Sn$_{2}$GeMo$_{3}$O$_{12}$ in Pnma by DFT-r2SCAN → ΔH$_{f}$ -1.85 eV per atom